First-principles data

1. Cr<sub>3</sub>O<sub>24</sub>Ta<sub>8</sub> (space group No. 10), temperature: 300: r²SCAN+U 4-phonon to total scattering rate ratio τ<sub>4ph</sub>⁻¹/τ<sub>tot</sub>⁻¹ for heat-carrying modes (phonon BTE, r2SCAN+U, 300 K) 7.7 %, Λ<sub>50</sub> (r2SCAN+U phonon BTE, 300 K) 39.6 nm
2. Ba<sub>5</sub>O<sub>13</sub>V<sub>3</sub> (space group No. 176): r²SCAN, with HSE06's ε∞ total (electronic + ionic) dielectric constant 10.4
3. ordered Sn<sub>0.25</sub>Ge<sub>0.5</sub>Si<sub>0.25</sub> (space group No. 122): Boltzmann equation in the hybrid HSE06 coherence fraction κ<sub>C</sub>/κ<sub>L</sub> at 300 K (HSE06, BTE) 0.56 %, ratio of maximum to minimum directional lattice thermal conductivity at 300 K from the Boltzmann transport equation with HSE06 1.16, HSE06-BTE phonon thermal conductivity at 300 K, minimised over all directions 27.12 W/mK, HSE06-BTE average phonon linewidth normalized by frequency at 300 K 0.25 %, average lattice thermal conductivity at 300 K (HSE06) 29.9 W/mK
4. HgSSeZn (space group No. 160): r²SCAN+rVV10 κ<sub>L</sub> along a at 300 K (BTE, r2SCAN) 2.01 W/mK, lattice thermal conductivity along the b axis at 300 K (BTE, r2SCAN) 2.01 W/mK, κ<sub>ph</sub> ∥ c (300 K, BTE, r2SCAN) 0.87 W/mK, cutoff MFP giving half of the total lattice thermal conductivity at 300 K by the BTE with the r2SCAN meta-GGA 10.4 nm, average LTC at 300 K excluding isotope scattering, from r2SCAN Boltzmann transport calculations 1.65 W/mK, four-phonon contribution to the total scattering rate of heat-carrying phonons at 300 K (BTE, r2SCAN) 36.0 %
5. B1 CaPo: PBEsol, with the gap widened to HSE06's ε<sub>∞</sub> (scissor-corrected to the HSE06 gap) 6.9, static dielectric constant ε<sub>0</sub> with a scissor correction to the HSE06 gap 13.8
6. AgCo<sub>4</sub>InSe<sub>8</sub> (space group No. 216): HSE calculated electronic band gap 0.94 eV
7. Au<sub>2</sub>InY<sub>2</sub> (space group No. 127): Meep, on r²SCAN dense-line contrast of the mask 95.9 %, mask ΔBF between two pitches 8.6 nm
8. PbSe<sub>4</sub>Sn<sub>3</sub> (space group No. 6): r²SCAN+rVV10 modulus of elasticity in shear 19 GPa, elastic modulus 48 GPa
9. ordered GaSb<sub>0.25</sub>As<sub>0.75</sub> (space group No. 215): r²SCAN+rVV10 volume per atom 23.9 Å3/atom
10. BKMgO<sub>3</sub> (space group No. 198): DD-r²SCANH calculated electronic band gap 8.81 eV
11. F<sub>7</sub>YZr (space group No. 4): r²SCAN0 net magnetization 0.00 μB per atom
12. TcRu3 (space group P63/mmc): r²SCAN root-mean-square band velocity at E<sub>F</sub> 5.27 10⁵ m/s, ħω_p,a 6.04 eV, plasma frequency ω<sub>p</sub> along b 6.04 eV, plasma frequency for light polarized along c 6.97 eV